Computed values

formula	symmetry	theory	result
Pt2Ba7Na3	Cmmm	r²SCAN	Ba 5d PDOS at EF (states/eV/Ba atom) 0.79; Pt 5d PDOS at EF (states/eV/Pt atom) 0.058
Rb4Mn3F10	I4/mmm	r2SCAN+U	largest sphere-integrated spin magnetic moment 4.26 μB
CrCoTe6	R-3	r²SCAN	density of states at the Fermi level with spin-orbit coupling 0.36 per eV per atom
ZnOs2U2	Immm	r²SCAN	density of states at the Fermi level with spin-orbit coupling 1.44 per eV per atom
Al3CuPt	P21/m	r²SCAN	unscreened free-electron (Drude) plasma energy 5.89 eV; minimum unscreened ħω_p over polarizations 5.13 eV; lowest plasmon excitation energy 17.38 eV; negative of the ratio of the real to the imaginary part of the permittivity at 633 nm 0.39; total solar absorptance of an opaque surface 35 %; luminous transmittance T_lum for a 10 nm thin film 29 %
In7Ag5Sr	Imm2	r²SCAN	interband imaginary permittivity ε″ at 0.5 eV 116; interband imaginary permittivity ε″ at 0.75 eV 88; interband imaginary permittivity ε″ at 1 eV 69; interband imaginary permittivity ε″ at 1.25 eV 51; interband imaginary permittivity ε″ at 1.5 eV 43; interband imaginary permittivity ε″ at 2 eV 22
Be2NaK3H8	P-3m1	r2SCAN shifted to the HSE06 gap	refractive index extrapolated to infinite wavelength 1.62; electronic dielectric constant 2.62; refractive index at a wavelength of 589 nm 1.65; long-wavelength birefringence 0.011; birefringence at 589 nm 0.012; Abbe coefficient 31
PaAcCa2Sb4	P2/m	r2SCAN+rVV10	occupation n_5s per Sb atom 1.6; Sb 5s-band center vs. VBM (occupied states) -8.48 eV; occupation n_5p per Sb atom 4.0; Sb 5p-band center vs. VBM (occupied states) -1.64 eV
Ta3S4	P63/m	r²SCAN	reflectance at a wavelength of 450 nm 41 %; reflectance at a wavelength of 550 nm 40 %; reflectance at a wavelength of 633 nm 43 %; reflectance at a wavelength of 650 nm 44 %
dithallium tritelluride	C2/c	r2SCAN+rVV10	dNN(Te–Te) 2.84 angstrom; shortest Tl–Te distance 3.40 angstrom
Sn3GaIr2Ca2	Cm	r²SCAN	⟨V_Bader⟩(Ca) 13.8 Å^3; ⟨V_Bader⟩(Ir) 26.4 Å^3; ⟨V_Bader⟩(Ga) 18.2 Å^3; ⟨V_Bader⟩(Sn) 24.5 Å^3
Pt8La3Ge3	C2/m	r²SCAN	occupation n_5d per La atom 2.1; centroid of the occupied La 5d PDOS (EF = 0) -3.27 eV; occupation n_4f per La atom 0.2; centroid of the occupied La 4f PDOS (EF = 0) -2.49 eV; occupation n_5d per Pt atom 9.0; centroid of the occupied Pt 5d PDOS (EF = 0) -3.48 eV